Calculated properties

orthorhombic Ga3AlAs4 in Amm2, pressurized to 2 GPa; PET-OMat-S (machine-learned potential); lowest optical phonon at the zone centre (negative if imaginary) 52.81 cm⁻¹
monoclinic Cd4SSeTe2 in Pm; optB88-vdW; lowest optical phonon at the zone centre (negative if imaginary) 10.67 cm⁻¹
tetragonal diplatinum silicide in I4/mmm, biaxially strained by +1.2% in the (110) plane; vdW-DF (remark: doubtful: the differences between the cells may be largely numerical noise or rounding); lowest optical phonon at the zone centre (negative if imaginary) 102.9 cm⁻¹
monoclinic MgCdGe2O4 in Pm; PBE; lowest optical phonon at the zone centre (negative if imaginary) 43.09 cm⁻¹; mean electronic relative permittivity 4.181; long-wavelength refractive index (mean over directions) 2.045
cubic GaAl3N4 in P-43m, +2% biaxial (001) strain at constant perpendicular cell length; PBE; lowest optical phonon at the zone centre (negative if imaginary) 236.7 cm⁻¹; mean electronic relative permittivity 5.037
orthorhombic InGa3P4 in Amm2; GFN1-xTB (tight binding); lowest optical phonon at the zone centre (negative if imaginary) 53.15 cm⁻¹
Ge2CO2 in I-4m2, -3% biaxial strain in the (001) plane; PBE+D3(BJ); lowest optical phonon at the zone centre (negative if imaginary) 165.3 cm⁻¹; mean electronic relative permittivity 4.694; long-wavelength refractive index (mean over directions) 2.167
rhombohedral IrCo3GeSi3 in R3; PET-OMat-S (machine-learned potential); lowest optical phonon at the zone centre (negative if imaginary) 106.5 cm⁻¹